Simulation summary

Task: estimate the r2SCAN result for KNO2 (potassium nitrite) (space group Cm, no. 8).
Answer: isochoric specific heat at 298 K 0.896 J/(g K)

Q: What does r2SCAN give for Zn2GeSiAs4 (space group I-4, no. 82)?
A: The isochoric specific heat at 298 K is 0.344 J/(g K).